* decomposition step of surface-bound cyclic CH(O)CH2CHCHCHCH to cyclic CCH2CH(O)CHCHCH plus adsorbed H on Mo(110): harmonic transition-state theory on RPBE//rev-vdW-DF2 log10 of the rate constant of the forward reaction in s⁻¹ at 200 °C 7.7, log10 of the rate constant of the forward reaction in s⁻¹ at 300 °C 8.7, log10 of the rate constant of the forward reaction in s⁻¹ at 400 °C 9.4, log10 of the reverse reaction rate per site in s⁻¹ at unit coverages and 300 °C 4.7
* the fourth intermediate in the aqueous oxidation of the Ga-As bond of GaCl2(H2O)-AsH2 (a cluster model of GaAs) by Br2, 3 further explicit waters, etchant at 1 mol/L, multistep oxidation; at this point: with the bond whole and a new group other than water on the metal after the oxidant has split: B3LYP-D4/C-PCM Ga–As distance to the leaving group 2.560 Å, gallium–bromine distance in the new bond 2.601 Å, new bond–leaving group bond angle 73 °
* clean Ru(0001) surface, surface Ru atom (bonded to 9 Ru, and to N and Al of the adsorbate; 0.1 Å above the adsorbate-free surface's top heavy atom; one of 3 alike) beside intact adsorbed Al(NMe2)3, adsorption density 0.99 nm⁻²: PBEsol ΔSCF on r²SCAN+rVV10 geometries (remark: its lab check passed, but had no case like this) BE(Ru 3d5/2) relative to the Fermi edge with single-line experimental calibration 279.80 eV, XPS chemical shift of Ru 3d5/2 from the substrate component -0.19 eV
* the aqueous cleavage of the Si-Ge bond of Si(GeH3)2F-GeH3 (a cluster model of SiGe) by OH⁻, 3 further explicit waters, etchant at 1 mol/L, associative path: PBE0-D3(BJ)/SMD//B3LYP-D4 (remark: this method missed its lab check) Gibbs free energy of the reactant complex relative to the separated reactants at 25 °C 34.2 kJ mol⁻¹, ΔG‡(TS1) relative to separated reactants (Si–O formation + 2 H transfers, 25 °C) 36.9 kJ mol⁻¹, free energy of intermediate 1 (adduct) at 25 °C with respect to the separated reactants -14.4 kJ mol⁻¹, free energy of intermediate 2, with the bond cleaved and a new group on the centre, relative to the isolated reactants at 25 °C -8.9 kJ mol⁻¹, relative Gibbs energy of the third transition state (hydrogen transfer, 25 °C, separated reactants = 0) -5.5 kJ mol⁻¹, relative Gibbs energy of the post-reaction complex (25 °C, separated reactants as zero) -76.6 kJ mol⁻¹
* gas-phase reaction SrI2 → SrI + I: CCSD(T)//PBE0-D3(BJ) (remark: not checked against measurements) enthalpy of bond dissociation at 298 K 346.8 kJ mol⁻¹
* monoclinic HfO2 (P21/c), Ti on Hf's site next to a vacancy of Hf, in the lowest form on its migration path: HSE06 hybrid DFT (remark: a rival form or path lies close; not checked against measurements) relaxation volume in charge state -4 with the Fermi level at the valence band maximum 6.1 Å3, relaxation volume in charge state -4 with the Fermi level at the conduction band minimum 5.9 Å3
* interstitial H near the interface of amorphous Al2O3 on amorphous InGa3Zn2O8, 5.5 Å into the amorphous InGa3Zn2O8 from interface 2, bonded to 1 O at charge +1, bonded to 2 Ga at charge -1: TASK (remark: one site in one model; shallow levels aren't counted) only stable charge state within the gap of amorphous InGa3Zn2O8 1 e
* β-Si3N4(0001), surface coverage 6.0 NH2 nm⁻² and 6.0 NH nm⁻², reaction N-H* + MoF6 → N-MoF5* + HF (first ligand exchange), 1.50 nm² surface cell: r²SCAN+rVV10 (remark: other bonds change too) zero-point vibrational contribution to the energy of reaction, from isolated reactants to isolated products -0.09 eV